Simulation summary

Compound	Theory	Remark	Minimum energy thermochemically required for the reaction at 0 K [eV]
the gas-phase dissociative ionization e⁻ + Si(OMe)3(OtBu) → Si(OMe)3 + OtBu⁺ (rearranged) + 2 e⁻	B2GP-PLYP-D3(BJ)//ωB97X-D3(BJ)	not checked against measurements	11.25